Calculated properties

Mg$_{3}$Se$_{2}$S (space group Cc), N$_{S}$
functional: r2SCAN+rVV10 with HSE06 band edges
remark: further charges may be stable
luminescence band width at 300 K for capture of an electron by the defect with charge 0: 0.45 eV

Mg(H$_{2}$SO$_{4}$)$_{2}$(HSO$_{4}$)$_{2}$ (space group P2$_{1}$/c), (010) slab, terminated by 2 H (out of H$_{2}$O), with O (out of H$_{2}$O) and O beneath
functional: r2SCAN+rVV10
energy of occupied surface states above the valence band maximum: 0.33 eV
directionally averaged tensile surface stress: 0.5 N/m

NaSbF$_{4}$ (space group P2$_{1}$/c), Va$_{F}$ (q = 0), lattice site 4e, (x, y, z) = (0.26, 0.6, 0.16), at the F-rich chemical potential
functional: r2SCAN+rVV10
defect formation enthalpy ΔH$_{f}$: 5.0 eV

Y$_{2}$MnS$_{4}$ (space group Cmc2$_{1}$), (010) slab, S-terminated, with S and Y beneath
functional: r²SCAN
calculated E$_{g}$(surface): 0.97 eV

Ag$_{2}$GeTe$_{3}$ (space group Cc), (010) slab, Te-terminated, with GeTe beneath, from the bulk band edges
functional: HSE
ionisation energy: 5.3 eV

CdZn3Se4 (space group P-43m), (100) surface, ending in half a plane of Zn over 2 Se, from the bulk band edges
functional: HSE
CBM depth below vacuum: 3.9 eV

zinc-blende GaN (space group F$\bar{4}$3m), Ga$_{N}$, growth conditions giving the lowest defect formation energy
functional: r2SCAN with HSE06 band edges
remark: further charges may be stable
charge-state +3 formation energy (E$_{F}$ at the VB maximum): 2.00 eV
charge-state +2 formation energy (E$_{F}$ at the VB maximum): 3.00 eV
charge-state +1 formation energy (E$_{F}$ at the VB maximum): 4.33 eV
charge-state 0 formation energy (E$_{F}$ at the VB maximum): 6.44 eV
charge-state -1 formation energy (E$_{F}$ at the VB maximum): 9.16 eV
charge-state -2 formation energy (E$_{F}$ at the VB maximum): 12.85 eV

BaLaAgSe$_{2}$S (space group Cmcm), Y$_{Ba}$, growth conditions giving the lowest defect formation energy
functional: r2SCAN+rVV10 with HSE06 band edges
remark: further charges may be stable
charge-state +1 formation energy (E$_{F}$ at the VB maximum): 0.42 eV

monoclinic HfO$_{2}$ (space group P2$_{1}$/c), Ca$_{Hf}$–N$_{O}$ pair
functional: PBE0
trap level E$_{t}$ − E$_{v}$ (+2/+3): 1.27 eV
trap level E$_{t}$ − E$_{v}$ (+1/+2): 2.11 eV
trap level E$_{t}$ − E$_{v}$ (0/+1): 2.42 eV
trap level E$_{t}$ − E$_{v}$ (-2/0): 2.83 eV
trap level E$_{t}$ − E$_{v}$ (-3/-2): 2.90 eV

fergusonite YNbO4 (space group C2/c), Cl on O's site, site 8f at 0.16 0.29 0.66
functional: r2SCAN with HSE06 band edges
remark: further charges may be stable
number of unpaired electrons per defect of charge +1: 0.00
number of unpaired electrons per defect of charge 0: 1
number of unpaired electrons per defect of charge -1: 0.00

Hf$_{4}$TaC$_{5}$ (space group R$\bar{3}$m), (0001) slab, terminated by a half layer of Hf, with C, Hf, C, Hf, C and Hf beneath and, on the other side, terminated by a half layer of Hf, with C and Ta beneath
functional: r²SCAN
avg. surface energy γ$_{s}$: 4.23 J m-2
mean direction-averaged surface stress (tensile positive): 0.4 N/m

BaGeTeO$_{6}$ (space group P$\bar{6}$c2), Sb$_{Te}$, growth conditions giving the lowest defect formation energy
functional: r2SCAN with HSE06 band edges
remark: further charges may be stable
charge-state +1 formation energy (E$_{F}$ at the VB maximum): 1.93 eV
charge-state 0 formation energy (E$_{F}$ at the VB maximum): 1.66 eV
charge-state -1 formation energy (E$_{F}$ at the VB maximum): 3.44 eV